Computed values

Calculations on the gas-phase dissociative ionization e⁻ + MeC≡CMe → CH3CCCH2⁺ + H + 2 e⁻ (parent molecule: 2-butyne) with CCSD(T)//ωB97X-D3(BJ) yield a thermochemical threshold energy at 0 K of 11.77 eV. Calculations on an In atom (bonded to 5 O; to 6 O without the defect; 2.45 Å from the defect) at interstitial H (charge -1; as a hydroxyl; nearest metals Ga at 2.3 Å, In at 2.4 Å, In at 2.6 Å, Zn at 2.7 Å and In at 2.7 Å) in amorphous In-Ga-Zn-O (In:Ga:Zn = 4:1:1) with HSE06 on r2SCAN geometries (remark: such values missed their lab check, which had only other elements; a learned potential made the glass; metals trap two of the electrons, and in HSE06 such forms are almost never as stable as charge +1) yield a quadrupole coupling C_Q of ¹¹⁵In of 147 MHz. With LAK on r2SCAN geometries, we obtain for an O atom (bonded to 4 In; 3.29 Å from the defect) at interstitial H (charge +1; as a hydroxyl; nearest metals In at 2.5 Å, In at 2.6 Å, In at 2.8 Å, In at 2.9 Å and In at 2.9 Å) in a-InGaO (In:Ga = 3:1) (remark: such values missed their lab check; a learned potential made the glass) a quadrupole coupling C_Q of ¹⁷O of 3.05 MHz. Calculations on a free-standing (101) film of 8 cation layers cut from polar orthorhombic (Pca21) ZrO2 (polar axis c, with 2 × (O replaced by 2 F) on each face per 37 Å² cell) with r2SCAN+rVV10 (remark: not checked against measurements; it may have no barrier to the lower form; only metastable; the k-mesh can miss a band edge) yield an ionisation energy (polarization's positive face) of 7.37 eV, an ionisation energy (polarization's negative face) of 9.82 eV, an electron affinity (polarization's positive face) of 3.89 eV, an electron affinity (polarization's negative face) of 6.34 eV and a calculated band gap (counting any surface states) of 3.48 eV. Calculations on H at an interstitial site in 3C-silicon carbide (1E20 defects/cc, defect charge -1, free-carrier scattering off) with r2SCAN + T-matrix and Boltzmann transport (remark: this method missed its lab check on dopants that give free carriers; the defect's scattering is probably a little low; may not be converged in the phonon mesh) yield a lattice thermal conductivity at 300 K (with only the defect's force-constant change, as if it had no mass) of 330 W/(m K). Calculations on the reaction AcOH → OAc* + H* (by O-H scission; AcOH = acetic acid) on OH-terminated amorphous Ta2O5 (4.7 OH nm⁻²) (1.27 nm² surface unit cell) with rev-vdW-DF2//r2SCAN+rVV10 (remark: r2SCAN+rVV10 missed its lab check on barriers; one patch of a glass that a learned potential made; the slab has a lower form) yield an activation barrier (from the adsorbed state) of 0.32 eV and a transition-state energy (relative to the separated reactants) of -1.10 eV. Calculations on the gas-phase ligand exchange Ni(CH2CHCH2)Cp + AlH3 → NiH(CH2CHCH2) + AlH2Cp with transition-state theory with Eckart tunneling on ωB97M-V//ωB97X-D3(BJ) (remark: not checked against measurements; in ωB97M-V at 300 °C it's limited by the products' separation, so only an upper bound; overstated, as the saddle lies below the reactants) yield a log10 of the rate constant in cm³ molecule⁻¹ s⁻¹ (100 °C, high-pressure limit) of -22.8, a log10 of the rate constant in cm³ molecule⁻¹ s⁻¹ (200 °C, high-pressure limit) of -19.5, a log10 of the rate constant in cm³ molecule⁻¹ s⁻¹ (300 °C, high-pressure limit) of -17.3 and a log10 of the rate constant in cm³ molecule⁻¹ s⁻¹ (400 °C, high-pressure limit) of -15.7. Calculations on the reaction SiCl* + H* → HCl* + Si* on Si-terminated NbSi2(10-12) with harmonic transition-state theory on RPBE//rev-vdW-DF2 yield a log10 of the forward rate constant in s⁻¹ (200 °C, per site at unit coverages) of -6.1, a log10 of the forward rate constant in s⁻¹ (300 °C, per site at unit coverages) of -2.8, a log10 of the forward rate constant in s⁻¹ (400 °C, per site at unit coverages) of -0.4 and a log10 of the backward rate constant in s⁻¹ (300 °C, per site at unit coverages) of 7.7. With HSE06 ΔSCF on r2SCAN+rVV10 geometries, we obtain for a C atom (bonded to O and 2 C, and to O of the surface) of intact adsorbed hexafluoroacetylacetone (enol) on monoclinic HfO2(-111) hydroxylated to 2.3 bridged and 2.3 terminal OH groups/nm² (adsorption density 0.76 nm⁻²) (remark: its lab check passed, but had no case like this; at best metastable, as a reacted form is lower; a bond of the surface opens) a core-level C 1s binding energy (from the vacuum level of the adsorbate-free surface, calibrated to one measured line) of 294.30 eV. With r2SCAN, we obtain for an O atom (bonded to 4 In; 3.39 Å from the defect) at an O vacancy (charge 0; the missing O was bonded to 3 In and 1 Zn; nearest metals In at 1.7 Å, In at 2.1 Å, Zn at 2.4 Å, In at 2.7 Å and Zn at 3.1 Å) in amorphous In-Ga-Zn-O (In:Ga:Zn = 4:2:3) (remark: such values missed their lab check; a learned potential made the glass; it may ionize in a larger cell) a quadrupole coupling C_Q of ¹⁷O of 2.71 MHz and a field-gradient asymmetry η of 0.79. Calculations on substitutional La on the Zr site in ordered Hf0.5Zr0.5O2 [No. 7] (polar orthorhombic phase, Hf and Zr in alternate (001) planes, charge +2, spin 3/2, about C1 symmetry, nucleus: Zr with 7 O at 2.01 to 2.26 Å, 2.2 Å from the atom with the most spin) with DD-PBE0 on HSE06 geometries (remark: a lower, rearranged state exists; the ground state is unsure; the defect's images may have set the spin's place) yield a quadrupole coupling eQVzz/h of ⁹¹Zr of 31.6 MHz and a net spin on the atom (in its Voronoi cell) of -0.025 electrons. With r2SCAN, we obtain for an In atom (with a share of the trapped electrons; neighbours O at 2.13, 2.23, 2.32 and 2.64 Å; nearest metal In at 2.88 Å; 2.04 Å from the defect) at an O vacancy holding one H (charge -1; as H on metal; the missing O was bonded to 4 In; nearest metals In at 2.0 Å, In at 2.1 Å, In at 2.2 Å, In at 2.8 Å and Ga at 3.3 Å) in a-InGaO (In:Ga = 1:2) (remark: a learned potential made the glass; metals trap two of the electrons, and in HSE06 such forms are almost never as stable as charge +1) a gain of s electrons in the atom's sphere (relative to the same atom without the defect) of 0.21. With RPBE on r2SCAN geometries, we obtain for slip by 1/2[1-11] on (110) in FeAl (iron monoaluminide) [No. 221] (remark: not checked against measurements) a unstable stacking fault energy (also relaxed sideways) of 744 mJ/m². With LAK + Boltzmann transport, we obtain for Al-terminated C2/m CuAl(001) with a flat, clean surface (cut with its top layer 0.22 Å above the next (Al) layer, termination variant 1, 146 Å² surface cell, cell with β = 125°) (remark: the same calculation in r2SCAN missed its lab check on pure metals; the bare face reconstructs in this cell) a diffuseness 1 - p of electron scattering (share of drift momentum lost, 0 if specular) of 0.572, an added resistivity times thickness per surface of a thick film (averaged over current directions) of 13.44 μΩ cm nm, an added resistivity times thickness per surface of a thick film (current along [010]) of 9.31 μΩ cm nm, an added resistivity times thickness per surface of a thick film (current along [100]) of 17.55 μΩ cm nm, a diffuseness 1 - p of electron scattering (share of drift momentum lost, 0 if specular) (before relaxation) of 0.440 and an added resistivity times thickness per surface of a thick film (if it were fully diffuse) of 23.50 μΩ cm nm. Calculations on the reaction Mo(PF3)6(g) + 2/3 Si3H8(g) → MoSi2(s) + 6 PF3(g) + 8/3 H2(g) with rev-vdW-DF2 (remark: this method missed its lab check, putting depositions too far uphill) yield an electronic reaction energy of 1.14 eV, a reaction free energy with each gas at 1 bar (200 °C) of -4.18 eV, a reaction free energy with each gas at 1 bar (300 °C) of -5.18 eV and a reaction free energy with each gas at 1 bar (400 °C) of -6.16 eV. With DLPNO-CCSD(T)/CBS//B3LYP-D4 plus ωB97M-V/SMD solvation, we obtain for the splitting of Si(OH)3-OH at its Si-O bond by HF with water as the solvent (no further explicit waters, etchant at 1 mol/L, associative path) (remark: this method missed its lab check) a Gibbs energy of the reactant complex relative to the separated reactants (25 °C) of 8.5 kJ/mol, a Gibbs energy of the first transition state relative to the separated reactants (Si-F forms and H transfer, 25 °C) of 105.5 kJ/mol, a Gibbs energy of the intermediate relative to the separated reactants (adduct, 25 °C) of 7.3 kJ/mol and a Gibbs energy of the product complex relative to the separated reactants (25 °C) of -31.0 kJ/mol. With r2SCAN, we obtain for a free-standing 0.74 nm thick (111) film of NiAl [Pm-3m] (9 atomic layers, both faces Al-terminated, with 7.1 O atoms/nm² adsorbed in an ordered layer on the top face) (remark: not checked against measurements) an adsorption energy per O atom (against ½ O2, negative if bound, without zero-point energy) of -3.00 eV. Calculations on *HCOOH → *COOH + *H on Mo(110) predosed with oxygen to 6.2 atoms nm⁻² (1.12 nm² surface supercell) with r2SCAN+rVV10//rev-vdW-DF2 (remark: the same calculation in rev-vdW-DF2 missed its lab check on clean surfaces' barriers; the barrier may be too high, as the path starts above the reactants' lowest state; the layer rearranges into a higher form than its reference, and a lower one may exist) yield a reverse activation barrier from the separately adsorbed products of 0.95 eV and an energy of the transition state less that on the clean surface, both relative to the gas of 0.48 eV. With BEEF-vdW + harmonic transition-state theory on rescaled rev-vdW-DF2 geometries and vibrations, we obtain for boron in-diffusion at Rh(111) (1.8 B nm⁻², initial state: lowest-energy site ≤ 2.15 Å deep, final state: lowest-energy site 2.15–4.3 Å deep) (remark: not checked against measurements) a log10 of the rate constant in s⁻¹ (200 °C) of -16.3, a log10 of the rate constant in s⁻¹ (300 °C) of -11.2 and a log10 of the rate constant in s⁻¹ (400 °C) of -7.6. Calculations on monoclinic P21/c ZrO2 co-doped with Y (9.38%) and V (9.38%) on the cation sublattice (cell and ions relaxed to zero stress, single Zr26Y3V3O64 SQS cell) with r2SCAN+rVV10 (remark: not checked against measurements) yield a shortest edge of the pseudocubic cell of 5.133 Å, a middle edge of the pseudocubic cell of 5.173 Å and a longest edge of the pseudocubic cell of 5.375 Å. With r2SCAN-D4//PBE0-D3(BJ), we obtain for the gas-phase reaction BMe2(NHEt) → BMe2(NH2) + C2H4 (remark: not checked against measurements) an activation enthalpy at 298 K (one step) of 340.8 kJ/mol. Calculations on the reaction O-H* + Hf(NMe2)4 → O-Hf(NMe2)3* + HNMe2 (Hf(NMe2)4 = tetrakis(dimethylamido)hafnium) at a full inhibitor layer of bis(dimethylamino)dimethylsilane (bound by SiMe2(NMe2)2 + H* → SiC4H12N* + C2H7N; 2.0 per nm²), less one molecule per cell, on β-Si3N4(0001) with 6.0 OH and 6.0 NH per nm² (1.50 nm² cell) with optB88-vdW//r2SCAN+rVV10 (remark: not checked against measurements; the slab has a lower form) yield a reaction energy (from the separated reactants to the adsorbed products) of -1.96 eV. With r2SCAN+rVV10//rev-vdW-DF2, we obtain for the surface dissociation step Si2Cl6(ad) → 2 SiCl3(ad) on NiSi(111), Ni/Si termination (remark: not checked against measurements) a reaction energy (each species adsorbed separately) of -1.95 eV. With HSE06+D3(BJ)//r2SCAN+rVV10, we obtain for W 2-atom cluster on α-cristobalite SiO2(101) with 4.9 Cl per square nanometre (lowest-energy geometry found, no chemical reaction with the support) (remark: the same calculation in r2SCAN+rVV10 missed its lab check; rests on an intact structure that is metastable against reacting with the surface) a binding energy per atom against isolated adatoms (positive if bound) of 1.67 eV, an energy to detach one atom as an isolated adatom of 3.35 eV and a binding energy per atom against free atoms (positive if bound) of 2.13 eV.